DFT results

indium gallium oxide (amorphous, 1 In per 2 Ga), O atom (bonded to 3 Ga; 3.16 Å from the defect) at an O vacancy with two H 3.5 and 4.1 Å away (charge 0; as two H on metals; the missing O was bonded to 1 In and 2 Ga; the metals nearest to the vacant site are Ga at 2.0 Å, In at 2.0 Å, Ga at 2.3 Å, In at 3.0 Å and In at 3.5 Å); r²SCAN (remark: such values missed their lab check; a learned potential made the glass); quadrupole coupling C_Q of ¹⁷O: 3.75 MHz; field-gradient asymmetry η: 0.48
hydroxylated wurtzite ZnO(0001) with a bridging OH density of 5.6 × 10¹⁴ cm⁻², surface Zn atom (bonded to 3 O, and to Cl of the adsorbate; 1.3 Å below the adsorbate-free surface's top heavy atom) beside intact adsorbed AlCl3, adsorption density 0.92 nm⁻²; r2SCAN+rVV10 (remark: the slab has an unscreened polarization field; partly dissociated, with a bond stretched by over 18%; at best metastable, as a reacted form is lower; a bond of the surface opens); shortest bond length Zn-O: 1.95 Å; longest bond length Zn-O: 1.99 Å; bond length Zn-Cl (to the adsorbate): 2.30 Å